optB88-vdW run on Zr2RuPtNi2Si4 (space group C222) finished: density of states within about 0.2 eV of the Fermi level = 0.496 states/eV per atom